| crystal | system | method | remark | result |
|---|---|---|---|---|
| Si(111) with one H bonded to every outermost Si atom | etch step (*Si)3SiH + HBr(g) → (*Si)3SiBr + H2(g) (HBr replacing H), 1.15 nm² surface cell | transition-state theory on r2SCAN+rVV10 | this method missed its lab check on barriers | log10 of the rate of passing over the activation barrier in s⁻¹ per available site, gas reactant at 1 Torr, 25 °C -15.2; log10 of the rate of passing over the activation barrier in s⁻¹ per available site, gas reactant at 1 Torr, 250 °C -7.4; log10 of the rate of passing over the activation barrier in s⁻¹ per available site, gas reactant at 1 Torr, 600 °C -3.1; lg(k/s⁻¹) at 25 °C, reactant already adsorbed -7.5 |
| Ge(110) with H termination away from the reaction site | reaction Ge2H6(g) → Ge2H5* + H* (dissociative adsorption) at two bonded surface atoms (bare Ge and bare Ge), 1.36 nm² surface cell | transition-state theory on HSE06-D3(BJ)//r2SCAN+rVV10 | r2SCAN+rVV10 missed its lab check on barriers | log10 of the gas-surface reaction rate in s⁻¹ per free site at a reactant gas pressure of 1 Torr and 300 °C -0.1; log10 of the gas-surface reaction rate in s⁻¹ per free site at a reactant gas pressure of 1 Torr and 400 °C 0.2; log10 of the gas-surface reaction rate in s⁻¹ per free site at a reactant gas pressure of 1 Torr and 500 °C 0.3; common logarithm of the rate constant in s⁻¹ for the adsorbed reactant to cross the barrier at 300 °C 5.9; common logarithm of the rate constant in s⁻¹ for the adsorbed reactant to cross the barrier at 400 °C 6.8; common logarithm of the rate constant in s⁻¹ for the adsorbed reactant to cross the barrier at 500 °C 7.5 |
| bare amorphous HfO2 surface | etch step *Hf + *OH + HBr(g) → *Hf-Br + H2O(g) (HBr turning OH into H2O; once the site has reacted with 1 HBr), 1.19 nm² surface cell | transition-state theory on RPBE//r2SCAN+rVV10 | not checked against measurements; one patch of a glass that a learned potential made; the barrier may be largely the molecule's release from another site; the products lie above the transition state | log10 of the rate of passing over the activation barrier in s⁻¹ per available site, gas reactant at 1 Torr, 25 °C -20.8; log10 of the rate of passing over the activation barrier in s⁻¹ per available site, gas reactant at 1 Torr, 250 °C -10.8; log10 of the rate of passing over the activation barrier in s⁻¹ per available site, gas reactant at 1 Torr, 600 °C -5.3 |
| otherwise H-covered Si(001)-2×1 | reaction Ge2H6(g) → Ge2H5* + H* (dissociative adsorption) at the two atoms of one dimer (bare Ge and bare Ge), 2.36 nm² cell | transition-state theory on r2SCAN+rVV10 | this method missed its lab check on barriers | log10 of the gas-surface reaction rate in s⁻¹ per free site at a reactant gas pressure of 1 Torr and 400 °C 1.2; log10 of the gas-surface reaction rate in s⁻¹ per free site at a reactant gas pressure of 1 Torr and 600 °C 1.3; log10 of the gas-surface reaction rate in s⁻¹ per free site at a reactant gas pressure of 1 Torr and 800 °C 1.5; log10 of the gas-surface reaction rate in s⁻¹ per free site at a reactant gas pressure of 1 Torr and 1000 °C 1.6; common logarithm of the rate constant in s⁻¹ for the adsorbed reactant to cross the barrier at 400 °C 8.7; common logarithm of the rate constant in s⁻¹ for the adsorbed reactant to cross the barrier at 600 °C 9.5 |